Calculated properties

HSE06 run on tetragonal AgSb4Sn5 (I4/mmm, tetragonal), (100) facet, 12.0-Å-thick slab finished: DOS within ~0.2 eV of EF = 0.320 states/eV per atom
r2SCAN run on orthorhombic Ag3Au8Ga2 (Cmmm, orthorhombic), neutral V_Ag (10-fold site), simulation box of 26 atoms finished: DOS within ~0.4 eV of EF = 0.289 states/eV per atom
r2SCAN run on trigonal Bi2NTi6 (P-3m1, trigonal), neutral Bi_i, simulation box of 27 atoms finished: DOS within ~0.4 eV of EF = 0.775 states/eV per atom
r2SCAN run on rhombohedral Al4Ir2RhTi (R-3m, rhombohedral), (11-20) facet, 4.3-Å-thick slab (remark: not the ground state; doubtful) finished: DOS within ~0.2 eV of EF = 0.573 states/eV per atom
LDA run on trigonal CrI6TlV (P312, trigonal), (11-20) facet, 7.1-Å-thick slab (remark: doubtful: it includes the strain energy of another functional's geometry) finished: surface energy γ = 0.27 J m⁻²
HSE06 run on RbCrC2O6 (R-3), neutral C vacancy, 40-atom cell finished: computed energy separation between the highest filled and lowest empty states = 0.493 eV, net μ_spin per cell = 8 μB, largest single-site spin moment (m_max) = 2.631 μB
PBEsol run on tetragonal CuPt3 (P4/mmm, tetragonal), (110) facet, 7.7-Å-thick slab finished: DOS within ~0.2 eV of EF = 1.282 states/eV per atom
MACE-MPA-0 (machine-learned potential) run on orthorhombic AgAsCu2S2Se2 (Fmm2, orthorhombic) finished: excess enthalpy over a mechanical mixture of I-42m AgCu2AsS4 and I-42m AgCu2AsSe4 = 1.681 meV atom⁻¹
PBEsol run on tetragonal PtRhTiZn (I-4m2, tetragonal) finished: DOS within ~0.4 eV of EF = 0.363 states/eV per atom, GH = 87.25 GPa, polycrystalline Young's modulus (Hill) = 230.8 GPa, stiffness matrix element C11 = 286.1 GPa, stiffness matrix element C12 = 179.1 GPa, stiffness matrix element C13 = 183.1 GPa
r²SCAN+rVV10 run on Cu2CrS4 (P-42m) (remark: doubtful) finished: hole conductivity effective mass (directional harmonic mean) = 0.771 mₑ
r2SCAN run on hexagonal BaBiPt (P-6m2, hexagonal), La_Ba, sublattice concentration 1/8 finished: DOS within ~0.4 eV of EF = 0.569 states/eV per atom
HSE06 run on orthorhombic Co4NiRu (Amm2, orthorhombic) finished: magnetic moment = 1.59 μB/atom